- hydroxylated α-Al2O3(0001) with a bridging OH density of 15.3 nm⁻², loss peak (mostly the O-H stretch of OH bonded to two Al; the higher in wavenumber of 2 such) in the infrared difference spectrum (after less before, reacting groups only, field normal to the surface, 20 cm-1 line width) of the step O-H* + SiMe3Cl → O-SiMe3* + HCl, simulation cell of 1.4 nm²: r2SCAN+rVV10 (remark: such values missed their lab check in r2SCAN+rVV10; the product may have lower forms) vibrational frequency in the harmonic approximation 3868 cm⁻¹